α-Al<sub>2</sub>O<sub>3</sub> [R-3c, no. 167], Ca<sub>Al</sub>-Zr<sub>Al</sub> complex, charge +2, spin 1, about C1 symmetry, nucleus: O with 4 Al at 1.87 to 2.19 Å and 1 O at 2.14 Å, with the most spin, mean of 2 alike; HSE06 hybrid DFT; isotropic part of the ¹⁷O hyperfine tensor: -28.9 MHz; electron–nuclear dipolar coupling constant T for ¹⁷O (A∥ = A<sub>iso</sub> + 2T): -40.6 MHz; ¹⁷O quadrupole coupling constant: -8.46 MHz; EFG asymmetry (V<sub>xx</sub> − V<sub>yy</sub>)/V<sub>zz</sub>: 0.38; net unpaired spin inside the atomic Voronoi polyhedron: 0.493 electrons; PAW-sphere s spin population of the atom: 0.011 electrons
baddeleyite-type HfO<sub>2</sub>, F<sub>O</sub>-La<sub>Hf</sub> complex, charge +1, spin 1/2, on the O site with 3 Hf at a mean 2.08 Å, about C1 symmetry, nucleus: O with 1 O at 2.09 Å and 4 Hf at 2.21 to 2.46 Å, 2.09 Å from the atom with the most spin; PBEsol on HSE06 geometries; isotropic part of the ¹⁷O hyperfine tensor: -51.2 MHz; electron–nuclear dipolar coupling constant T for ¹⁷O (A∥ = A<sub>iso</sub> + 2T): -61.4 MHz; ¹⁷O quadrupole coupling constant: -5.61 MHz; net unpaired spin inside the atomic Voronoi polyhedron: 0.390 electrons
baddeleyite (ZrO<sub>2</sub>), F<sub>O</sub>-Sc<sub>Zr</sub> complex, charge +1, spin 1/2, on the O site with 3 Zr at a mean 2.09 Å, about C1 symmetry, nucleus: O with 3 Zr at 2.04 to 2.22 Å, 2.69 Å from the atom with the most spin; r2SCAN on HSE06 geometries (remark: in a test radical the isotropic part was over 25% off the all-electron value); isotropic part of the ¹⁷O hyperfine tensor: -15.5 MHz; electron–nuclear dipolar coupling constant T for ¹⁷O (A∥ = A<sub>iso</sub> + 2T): -14.3 MHz